Calculated properties

DFT (PBEsol) gives Ti4RuHg (P4/mmm) a net magnetic moment μ of 0.0 μB per atom.

r2SCAN meta-GGA predicts that the ordered MgTe0.25Se0.75 (01-15) surface (R-3m) has a surface energy per unit area of 0.4 J/m^2.

py-sc-fermi, on r2SCAN's energies with HSE06's band edges gives ZnBe3Te4 (P-43m) a common logarithm of the dissolved donor density ND in atoms per cubic centimetre of 18.5.

r2SCAN+rVV10 gives the ordered Hg0.25Cd0.75Se (100) surface (Pmn21) a surface energy per unit area of 0.4 J/m^2.

the study of a defect (r2SCAN, against HSE06's band edges) predicts that Na substituting for Al (NaAl) in Al2CS (I-42d) has a defect formation energy at mid-gap under the most favorable growth conditions of 4.21 eV.

r2SCAN meta-GGA gives a N interstitial defect (N_i) in C49 hafnium disilicide a binding energy of a single interstitial N atom of -1.04 eV, a ΔV on adding one N atom of 10.8 Å^3 and a Δμ_tot of the cell upon incorporation of a single N atom of 0.00 μ_B.

HSE06+D3 predicts that MgGa2SiN4 (Pmn21) has a net magnetic moment μ of 0.0 μB per atom.

r2SCAN meta-GGA gives the (120) surface plane of Bi2O3 (bismuth oxide) (Pccn) a surface energy per unit area of 0.3 J/m^2.

r2SCAN meta-GGA predicts that the W31Sn (211) surface (Fm-3m) has a surface energy per unit area of 3.6 J/m^2.

r2SCAN meta-GGA gives CuSbSe (Pnma) (elements: Sb and Se) a formation energy E_f of the most favorable Sb–Se swap defect of 1.11 eV.

r2SCAN meta-GGA predicts that Sc6SiS4 (C2/m) has an average volume per atom of 19 A^3/atom.

r2SCAN meta-GGA predicts that V2CrRe (Fm-3m) has a net magnetic moment μ of 0.1 μB per atom.

DFT-LDA predicts that ordered Sc1.5Ga0.5N (P63/mmc) has a formation energy per atom of -1.7 eV atom⁻¹.

the study of adsorption in the RPA (on RPBE's orbitals and structures) predicts that the AgAu (01-12) surface (R-3m) has a RPA energy of atop CO relative to its most stable non-atop site of 0.02 eV.

r2SCAN meta-GGA gives Mg3AuGa3 (C2/m) an incompressibility of 57 GPa.

HSE06, on the structure from r2SCAN+U gives monoclinic nickel tungstate an electronic dielectric constant of 4.94.